Al2Ni3Ru2Si3 in Amm2 by DFT-LDA (remark: doubtful: it includes the strain energy of another functional's geometry) => mixing enthalpy with respect to Cmmm Ru2Ni3Al5 and Cmmm Ru2Ni3Si5 -62.61 meV per atom